Computed values

Compound  System  Method  Remark  Result
a-InGaZnO4 with OH coverage of 6.9 nm⁻²  Ga atom (in CH3Ga; bonded to C, and to 3 O of the surface) of the adsorbed product of the step O-H* + O-GaMe2* → (O)2GaMe* + CH4 (earlier: GaMe3 binds at O-H and loses Me as CH4), at a coverage of 0.86/nm²  PBEsol ΔSCF on r²SCAN+rVV10 geometries  its lab check passed, but had no case like this; one small patch, and a learned potential made the glass; the surface is metastable, as it has a lower form; the product may have lower forms  Ga 2p3/2 binding energy shift relative to the substrate peak 0.45 eV
GaN(10-10) with coadsorbed OH and H, one on each first-layer Ga and N atom, respectively  surface Ga atom (bonded to 4 N; 2.6 Å below the surface's top heavy atom; one of 6 alike)  HSE06 ΔSCF on r²SCAN+rVV10 geometries  its lab check passed, but had no case like this  Ga 2p3/2 binding energy shift relative to the substrate peak 0.23 eV
bare, unpassivated (110) GaAs  surface Ga atom (bonded to 3 As, and to N of the adsorbate; 0.2 Å below the adsorbate-free surface's top heavy atom) beside intact adsorbed SiMe3(NMe2), at a coverage of 0.74/nm²  HSE06 ΔSCF on r²SCAN+rVV10 geometries  its lab check passed, but had no case like this  Ga 2p3/2 binding energy shift relative to the substrate peak 0.13 eV
bare β-Ga2O3(010)  surface Ga atom (bonded to 3 O, and to O of the adsorbate; 0.1 Å above the adsorbate-free surface's top heavy atom) beside reacted acetylacetone (enol) (split into C5H7O2 (on Ga) and H (on O)), coverage 0.73 per nm²  r²SCAN ΔSCF on r²SCAN+rVV10 geometries  its lab check passed, but had no case like this; the surface is metastable, as it has a lower form; other products may be lower  Ga 2p3/2 binding energy shift relative to the substrate peak 0.71 eV; Ga 2p3/2 XPS shift due to initial-state effects, measured from the substrate's own peak 0.57 eV; Ga 2p3/2 final-state shift vs. the substrate line 0.14 eV